Simulation summary

We ran vdW-DF-cx on the Mg_{Bi} defect in tetradymite-type Bi2SeTe2 in R-3m, no. 166 (1 of 14 replaced) (remark: doubtful: it includes the strain energy of another functional's geometry) and found that its energy of substitution is -0.75 eV.
When the W_{Sn} defect in tetragonal intermetallic RuSn2 in I4/mcm, no. 140 (1 of 16 replaced) is calculated with HSE06, the energy of substitution is 1.89 eV.
When the S_{Cl} defect in tetragonal Br2Cl4GeRb2 in I4/mmm, no. 139 (1 of 16 replaced) is calculated with HSE06 (remark: doubtful: it includes the strain energy of another functional's geometry), the energy of substitution is 2.96 eV.
We ran HSE06 on Pd substituting for Rh in Ca4RhAg3 in R-3m (1 in 4) (remark: doubtful: it includes the strain energy of another functional's geometry) and found that its energy of substitution is -0.73 eV.
When the Ge_{In} defect (site 1 of 6) in trigonal AsIn3N2 in P3m1, no. 156 (1 of 18 replaced) is calculated with PBEsol, the energy of substitution is -0.32 eV.
We ran r²SCAN on the Bi_{Si} defect (next to 6 Pt and 3 Zr) in monoclinic Zr3Pt4Si4 (zirconium platinum silicide) in C2/m, no. 12 (1 of 12 replaced) and found that its energy of substitution is 3.04 eV.
We ran LDA on Sn substituting for Pb (8-fold site) in PbZrO3 in Pbam (1 in 8) (remark: doubtful: it includes the strain energy of another functional's geometry) and found that its energy of substitution is 0.16 eV.
When Pb substituting for In (next to 2 P and 2 Te) in AgIn3P2Te2 in P-4m2 (1 in 12) is calculated with PBEsol, the energy of substitution is 1.07 eV.